{"compound": "intermetallic HfIr6Al5", "space_group": "#71", "method": "r2SCAN", "44 component of the elastic stiffness tensor in Voigt notation [GPa]": 124, "55 component of the elastic stiffness tensor in Voigt notation [GPa]": 166, "66 component of the elastic stiffness tensor in Voigt notation [GPa]": 128}